tetragonal CsCuH₄ (P4/mmm, No. 123) was studied in r²SCAN, where its net magnetic moment μ equals 0.00 μB per atom.
NiMnI (P-3m1) was studied in r2SCAN+rVV10 (remark: the magnetic order is undecided), where its net magnetic moment μ equals 1.67 μB per atom.
rhombohedral Gd₂P₄Y₃ (R3̄m, No. 166) was studied in r²SCAN, where its net magnetic moment μ equals 0.00 μB per atom.
tetragonal Hf₄N₅ (I4/m, No. 87) was studied in r²SCAN, where its net magnetic moment μ equals 0.00 μB per atom.